Computed values

## RbLi2SbBr6 in R-3, +1.6% biaxial strain in the (0001) plane
vdW-DF-cx results
V/N: 32.9 Å³/atom

## Mg2HgZn2Se5 in No. 160, +1% [11-20] uniaxial strain
PBEsol results
V/N: 25.2 Å³/atom

## LiLaRhSb in No. 216
r2SCAN results
V/N: 20.0 Å³/atom

## CaIn2O4 in No. 63, ε_biax = +0.5% in the (100) plane
BLYP results
V/N: 13.9 Å³/atom

## Ti4WRu in No. 123
PBEsol results
V/N: 15.4 Å³/atom

## AgTaCl6 in No. 148
rev-vdW-DF2 results
V/N: 24.2 Å³/atom

## AgZn2AlSO3 in No. 8
PBEsol results
V/N: 13.7 Å³/atom

## ZrMoN2 in Amm2
PET-OMat-S (machine-learned potential) results
V/N: 11.2 Å³/atom

## ordered In0.4Al0.6As in No. 119, at p = 2 GPa
PET-MAD-S 1.6 (machine-learned potential) results
V/N: 24.2 Å³/atom

## SnTiGe2Te2 in No. 99, -1.2% [001] uniaxial strain
HSE06 results
V/N: 22.1 Å³/atom

## HfSn3O8 in No. 47
PBEsol results
V/N: 12.3 Å³/atom

## Ca3PbO5 in P-43m
PBEsol results
V/N: 16.1 Å³/atom

## ordered VMo0.25W0.75 in No. 69
HSE06 results
V/N: 14.4 Å³/atom

## K2HOCl in No. 11
PBEsol results
V/N: 20.5 Å³/atom

## Nb4Si3GeS4 in No. 121
rVV10 results
V/N: 16.3 Å³/atom

## FeSi-type RuSi, ε_biax = +2.25% in the (001) plane
WC results
V/N: 13.3 Å³/atom